Computed values

formula; space group; system; theory; remark; surface energy γ [J/m2]
MgSrGe(100) slab; Pnma; 7.8 Å thick; SCAN; doubtful: it includes the strain energy of another functional's geometry; 1.02
Sn2RuY(001) slab; Cmcm; 14.7 Å thick; PBEsol; -; 1.33
Y2CuTe; Cmcm; (110) surface, 7.9 Å film; r2SCAN; -; 1.09
Ta2NbGe2; P4/mbm; (100) surface, 10.2 Å film; LDA; doubtful: it includes the strain energy of another functional's geometry; 2.47
ordered In0.2Al0.8P(100) slab; I-4; 17.5 Å thick; r2SCAN+D3(BJ)-ATM; -; 1.84
Ni4Pt5(110) slab; I4/mmm; 11.3 Å thick; MEAM (force field); -; 2.09
CoRh(100) slab; I41/amd; 5.4 Å thick; LDA; doubtful: it includes the strain energy of another functional's geometry; 3.36
Au2AgZn; P4/mmm; (110) surface, 8.3 Å film; WC; doubtful: it includes the strain energy of another functional's geometry; 1.36
NaSO2Br; P21/m; (010) surface, 8.2 Å film; LDA; doubtful: it includes the strain energy of another functional's geometry; 0.27
Pd3Te2; Ibam; (010) surface, 5.5 Å film; r2SCAN; -; 0.47
Al2Pt4LaMg(11-20) slab; R-3m; 4.3 Å thick; r2SCAN; -; 1.36
YK2O6I(110) slab; Fm-3m; 8.7 Å thick; r2SCAN; -; 1.33
PtMg2(101) slab; I4/mcm; 14.7 Å thick; PET-OMAD-S (machine-learned potential); -; 1.14
Ta2NbWRu2; Cmmm; (100) surface, 6.7 Å film; HISS; doubtful: it includes the strain energy of another functional's geometry; 3.15
Ga2Au2MgSr(10-10) slab; P-3m1; 15.4 Å thick; LDA; doubtful: it includes the strain energy of another functional's geometry; 1.30
ordered Mg0.5Zn0.5S(001) slab; Pnma; 6.9 Å thick; HSE06; -; 0.36